Q: What does r2SCAN meta-GGA give for CaAgP (F-43m)?
A: The heat of formation is -0.59 eV per atom.

Task: estimate the HSE06 hybrid DFT result for BaMgW2O8 (I-4m2).
Answer: heat of formation -2.35 eV per atom

Q: What does HSE06 hybrid DFT give for NbIrCo2 (P4/mmm) (+1.6% biaxial strain in the (110) plane)?
A: The density of states within about 0.2 eV of the Fermi energy is 0.320 states/eV per atom, the mean carrier speed at the Fermi energy is 5.182 10⁵ m/s, the E_strained − E_unstrained is 11.80 meV per atom and the mean in-plane stress (negative in compression) is 9.143 GPa.

Q: What does DFT (PBEsol) give for Cs3Ag2Cl2Br3 (I4/mmm) (-1% uniaxial strain along [110])?
A: The mean atomic volume is 35.3 Å3/atom.

Q: What does DFT (PBEsol) give for tetragonal PbTiO3 (remark: doubtful: it relaxed to a cell whose proportions differ from the given one's by over 8%)?
A: The minimum optical phonon frequency ω_min at the Γ point (imaginary modes negative) is 93.64 cm-1.

Q: What does rigid-ion Morse (force field) give for ordered Ni2Sn0.5Si0.5O4 (F-43m)?
A: The mean atomic volume is 10.5 Å3/atom.

Task: estimate the rev-vdW-DF2 result for B19 TiPt.
Answer: density of states within about 0.2 eV of the Fermi energy 0.985 states/eV per atom and mean carrier speed at the Fermi energy 3.404 10⁵ m/s

Q: What does r²SCAN+SOC give for VZn2Al (P4/mmm)?
A: The density of states within about 0.2 eV of the Fermi energy is 0.297 states/eV per atom and the mean carrier speed at the Fermi energy is 4.911 10⁵ m/s.

Q: What does r²SCAN+D3(BJ) give for AuNO2F6 (P2/m) (at 0.5 GPa)?
A: The lattice constant a is 4.736 Å, the unit-cell parameter b is 5.500 Å, the c is 4.840 Å, the calculated density is 4.704 g/cm3, the mean NN distance is 1.669 Å and the d_min(Au–first shell) is 1.906 Å.

Task: estimate the PET-OMat-S (machine-learned potential) result for Ba2SrRuO6 (I4/m) (-0.5% biaxial strain in the (001) plane) (remark: not the ground state).
Answer: minimum optical phonon frequency ω_min at the Γ point (imaginary modes negative) 42.30 cm-1

Task: estimate the DFT (PBEsol) result for MgPb2SnS4 (P2/m) (+1.2% uniaxial strain along [100]).
Answer: mean atomic volume 23.3 Å3/atom

Task: estimate the DFT (PBEsol) result for RbInPH (P6_3mc).
Answer: orientationally averaged effective hole mass (harmonic average) 0.256 m₀, arithmetic mean of the Voigt and Reuss shear moduli 20.86 GPa, Hill Young's modulus EH 51.57 GPa, C11 73.66 GPa and C12 28.47 GPa

Q: What does DFT (PBEsol) give for LaAuPd2 (R3m) (on the lattice of LaAuCu2) (remark: without LO-TO splitting)?
A: The highest-frequency Γ mode without LO–TO splitting is 248 cm-1.

Measurements on MgB2 (P6/mmm) find a formation enthalpy of -13.3 kcal/mol, or -0.192 eV/atom (298 K).
Task: estimate the HSE06 hybrid DFT result for AlB2-type MgB2 (P6/mmm).
Answer: heat of formation -0.12 eV per atom

Task: estimate the r²SCAN+D4 result for ordered SrLaAgSe0.5S2.5 (Cm).
Answer: calculated Eg (direct) 1.466 eV

Task: estimate the vdW-DF-C09 result for HfSe2Br2 (C2/m).
Answer: heat of formation -1.40 eV per atom

Task: estimate the r²SCAN+D3(BJ)-ATM+SOC result for Ti6MoAlC4 (P-6m2).
Answer: density of states within about 0.4 eV of the Fermi energy 0.460 states/eV per atom

Task: estimate the r2SCAN meta-GGA result for PdSbAs (Pmn21) (-0.8% biaxial strain in the (001) plane).
Answer: lattice constant a 3.919 Å, unit-cell parameter b 5.080 Å, c 6.356 Å, calculated density 7.955 g/cm3, mean NN distance 2.554 Å and d_min(Pd–first shell) 2.512 Å

Task: estimate the PET-OMAD-S (machine-learned potential) result for Ti3Ta2NbMo3Al3 (Cmm2).
Answer: mean atomic volume 16.1 Å3/atom

Task: estimate the HSE06 hybrid DFT result for Hf3C (Immm).
Answer: calculated band-gap energy 0.00 eV

Task: estimate the MGGAC result for TlPbGaH6 (P3m1).
Answer: orientationally averaged effective hole mass (harmonic average) 0.885 m₀

Task: estimate the HSE06 hybrid DFT result for Cu2ScAlSe4 (I-42m) (+1% biaxial strain in the (001) plane).
Answer: calculated band-gap energy 2.30 eV

Q: What does HSE06 hybrid DFT give for SrCuCl4 (I4/mcm) (remark: not the ground state; doubtful)?
A: The orientationally averaged effective hole mass (harmonic average) is 0.955 m₀.

Q: What does MACE-MPA-0+D3(BJ) (machine-learned potential) give for ordered Ba2BO3Br0.5Cl0.5 (P3m1)?
A: The heat of formation is -2.97 eV per atom.